Simulation summary

rev-vdW-DF2 gives Y-124 (Y124) a density of states within about 0.4 eV of the Fermi energy of 0.258 states/eV per atom. GGA-PBE gives trigonal MgCu5O6 in P3m1 a density of states within about 0.4 eV of the Fermi energy of 0.954 states/eV per atom, a degree of spin polarisation around E_F of -14.71 % and a highest spin moment of any atom of 0.371 μB. r²SCAN predicts that hexagonal Nb4C3N in P-6m2 has a density of states within about 0.4 eV of the Fermi energy of 0.615 states/eV per atom and a relative energy vs. Fmm2 ordering of -0.560 meV atom⁻¹. r²SCAN gives trigonal Ni9Al2Ge in P-3m1 (remark: doubtful) a density of states within about 0.4 eV of the Fermi energy of 0.625 states/eV per atom and a degree of spin polarisation around E_F of -44.86 %. r2SCAN+rVV10 gives monoclinic Zr2TiMoSe8 in P2/m a density of states within about 0.4 eV of the Fermi energy of 0.423 states/eV per atom. revPBE predicts that trigonal PbSi2 in P3m1 has a density of states within about 0.4 eV of the Fermi energy of 0.211 states/eV per atom. r2SCAN+D3(BJ) gives orthorhombic NbMo2WSe8 in Pmm2 a density of states within about 0.4 eV of the Fermi energy of 0.304 states/eV per atom. LDA predicts that Mo4Se3Te5 in Pm has a density of states within about 0.4 eV of the Fermi energy of 0.346 states/eV per atom. GGA-PBE gives tetragonal Ge3NbO8 in P-4m2 (at the lattice parameters of Hf3NbO8) a density of states within about 0.4 eV of the Fermi energy of 0.150 states/eV per atom. WC gives tetragonal EuSn3 in P4/mmm a density of states within about 0.4 eV of the Fermi energy of 0.746 states/eV per atom and a highest spin moment of any atom of 6.692 μB. TPSS gives orthorhombic ZrTaTi6Si8 in Pmm2 a density of states within about 0.4 eV of the Fermi energy of 0.587 states/eV per atom. MS2 gives tetragonal Sr5Si3 in I4/mcm (remark: doubtful) a density of states within about 0.4 eV of the Fermi energy of 0.432 states/eV per atom. GGA-PBEsol predicts that orthorhombic Hf2ZrTaO8 in Amm2 (-4.5% uniaxial strain parallel to [010]) (remark: doubtful: the average over energy may be far from the value at the Fermi level itself, and can even change the other way) has a density of states within about 0.4 eV of the Fermi energy of 0.318 states/eV per atom. rVV10 predicts that orthorhombic SbBN2 in Amm2 has a density of states within about 0.4 eV of the Fermi energy of 0.401 states/eV per atom. GGA-PBEsol gives cubic NiFeCr4S8 in F-43m (remark: not the ground state) a density of states within about 0.4 eV of the Fermi energy of 0.602 states/eV per atom, a degree of spin polarisation around E_F of 1.61 % and a highest spin moment of any atom of 2.578 μB. GGA-PBEsol gives orthorhombic Ge2SiC in Pmm2 (at p = 2.5 GPa) a density of states within about 0.4 eV of the Fermi energy of 0.145 states/eV per atom. GGA-PBE gives trigonal ZrNb3Mo2N6 in P3m1 (+2.4% equibiaxial strain in (0001)) a density of states within about 0.4 eV of the Fermi energy of 0.433 states/eV per atom, an energy relative to the unstrained structure of 21.65 meV atom⁻¹ and an average in-plane stress (σ_xx + σ_yy)/2 (tensile > 0) of 12.81 GPa. GGA-PBE predicts that Zr10Al6O in P-31m (-3.6% biaxial strain in the (11-20) plane, other dimensions held) has a density of states within about 0.4 eV of the Fermi energy of 0.786 states/eV per atom and an average in-plane stress (σ_xx + σ_yy)/2 (tensile > 0) of -10.43 GPa. LAK gives PbSi3C3Sn in P3m1 a density of states within about 0.4 eV of the Fermi energy of 0.174 states/eV per atom. LDA (VWN) gives trigonal ZrVS4 in P-3m1 a density of states within about 0.4 eV of the Fermi energy of 0.471 states/eV per atom, a degree of spin polarisation around E_F of 51.25 % and a highest spin moment of any atom of 0.977 μB. GGA-PBEsol gives trigonal CoMn in P-3m1 (remark: doubtful) a density of states within about 0.4 eV of the Fermi energy of 1.339 states/eV per atom, a highest spin moment of any atom of 1.111 μB and a degree of spin polarisation around E_F of 2.99 %. r2SCAN+D3(BJ) gives orthorhombic Na9Sn4 in Cmcm a density of states within about 0.4 eV of the Fermi energy of 0.282 states/eV per atom. LDA predicts that Ti3CN2 in Cmcm has a density of states within about 0.4 eV of the Fermi energy of 0.356 states/eV per atom. LAK predicts that monoclinic Zr2TiMoSi8 in P2 (+2% uniaxial strain parallel to [100]) has a density of states within about 0.4 eV of the Fermi energy of 0.309 states/eV per atom. PBE+D3(BJ) gives orthorhombic NbW2MoSe8 in Pmm2 (-1.2% uniaxial strain parallel to [001]) (remark: doubtful: the average over energy may be far from the value at the Fermi level itself, and can even change the other way) a density of states within about 0.4 eV of the Fermi energy of 0.267 states/eV per atom. LDA gives MgTi4O8 in R-3m (+1.5% biaxial strain in the (0001) plane, other dimensions held) a density of states within about 0.4 eV of the Fermi energy of 0.339 states/eV per atom, an energy relative to the unstrained structure of 5.933 meV atom⁻¹ and an average in-plane stress (σ_xx + σ_yy)/2 (tensile > 0) of 5.731 GPa. PBE+D3(BJ) gives monoclinic NbWSn2S8 in Cm (ε = +3% along [100], all other strain components zero) a density of states within about 0.4 eV of the Fermi energy of 0.364 states/eV per atom, an energy relative to the unstrained structure of 1.442 meV atom⁻¹ and a uniaxial normal stress (compression negative) of 0.933 GPa. GGA-PBEsol gives Mg3PdAu8 in P-4m2 a density of states within about 0.4 eV of the Fermi energy of 0.299 states/eV per atom. r²SCAN predicts that hexagonal TiCo6Ge3Si3 in P-6m2 (at p = 6 GPa) has a density of states within about 0.4 eV of the Fermi energy of 0.541 states/eV per atom, a degree of spin polarisation around E_F of -0.06 % and a highest spin moment of any atom of 0.619 μB. r2SCAN+rVV10 predicts that Sn2Pt2SSe7 in P3m1 has a density of states within about 0.4 eV of the Fermi energy of 0.128 states/eV per atom. GGA-PBE predicts that ZnPb4Se4S4 in R3m has a density of states within about 0.4 eV of the Fermi energy of 0.493 states/eV per atom. GGA-PBE predicts that orthorhombic Ta2VAl9 in Fmmm has a density of states within about 0.4 eV of the Fermi energy of 0.237 states/eV per atom.